Simulation summary

HgZn4SeTe4 (Cm, No. 8), biaxially strained by +1.5% in the (001) plane; PBEsol; theoretical band gap: 0.5 eV
KCaBr3 (Cmcm, No. 63); DD-r²SCANH; theoretical band gap: 7.4 eV
Ti2Rh6B (Fm-3m, No. 225); LDA; theoretical band gap: 0.0 eV
TaN (I41md, No. 109), biaxially strained by +1.6% in the (001) plane; evGW0@PBEsol; theoretical band gap: 1.0 eV [measured: unstrained TaN (ε, hexagonal B35): band gap = 0 eV (a metal, no gap)]
PtPd2 (P-3m1, No. 164); r²SCAN; theoretical band gap: 0.0 eV
ZrOsSn (P-62m); optB86b-vdW; theoretical band gap: 0.0 eV
FeIn (Pm-3m, No. 221); PBEsol; theoretical band gap: 0.0 eV
Rb2NaScCl6 (Fm-3m, No. 225), at the lattice parameters of Rb2NaAlCl6; GW (G₀W₀@HSE06); theoretical band gap: 7.8 eV
Nb2WCN2 (Amm2, No. 38), shear strain of +1.5% between the [010] and [001] directions; rev-vdW-DF2; theoretical band gap: 0.0 eV
MgHg2Te3 (I-4m2, No. 119); HISS; theoretical band gap: 1.2 eV
TiRu4Pt (F-43m, No. 216), at the lattice parameters of TiCo4Pt; r²SCAN; theoretical band gap: 0.0 eV
K2CdSiSe4 (I-42m, No. 121); WC; theoretical band gap: 2.2 eV